First-principles data

Q: What does rev-vdW-DF2 give for CH3Cl adsorbed on the (100) facet of NiAl with Al as the terminating layer (remark: this method missed its lab check on binding energies)?
A: The harmonic ΔG_ads at 200 °C, 10 Pa is 0.59 eV, the harmonic ΔG_ads at 300 °C, 10 Pa is 0.80 eV and the harmonic ΔG_ads at 400 °C, 10 Pa is 1.01 eV.

Q: What does DFT (PBEsol) give for the band of the symmetric C-H stretch of CH3 bonded to O (one mode per cell) at the reacting site after the step O-H* + SiMe3(OMe) → O-SiMe2(OMe)* + CH4 on OH-terminated amorphous SiO2 (4.1 OH nm⁻²) (A_cell = 1.5 nm²) (remark: such values missed their lab check in r2SCAN+rVV10; one small patch, and a learned potential made the glass; the product may have lower forms)?
A: The harmonic vibrational frequency is 2944 1/cm.

Q: What does r²SCAN+rVV10 give for the reaction NH3(g) + CH3* → NH2* + CH4(g) (exchange with a surface group; the molecule's H atom bonds to the surface group's C atom, and the rest of the molecule stays on the surface) at a surface Ga atom on otherwise uncovered (10-10) surface of GaN (with an H-terminated N neighbour, 1.32 nm² supercell) (remark: not checked against measurements)?
A: The adsorption energy before reaction, E(adsorbed) − E(separated) is -1.69 eV, the energy change on going from the separated reactants to the separated products is -0.45 eV, the energy change from separated reactants to products still adsorbed on the surface is -0.75 eV and the energy of desorption of the gaseous product is 0.30 eV.

Q: What does HSE06 hybrid DFT give for a defect pair of a substitutional Ag impurity at the Zn site and a Zn monovacancy in wurtzite zinc oxide in P63mc, hexagonal (charge +1, spin 1, about C1 symmetry, nucleus: O with 3 Zn at 2.02 to 2.03 Å, 3.65 Å from the atom with the most spin) (remark: the ground state is unsure)?
A: The p-projected spin magnetization within the atom's PAW sphere is 0.673 electrons.